Calculated properties

crystal	space group	method	energy of formation [eV per atom]
monoclinic SrMnGeO5	C2/c, #15	r²SCAN+U	-2.31
monoclinic (H3O)Fe2O(AsF6)3F2	C2/m, #12	r²SCAN+U+rVV10	-2.13
tetragonal CeCoB4	P4/mmm, #123	r2SCAN	-0.60
monoclinic Y2MgRuO6	P21/c, #14	r2SCAN	-2.90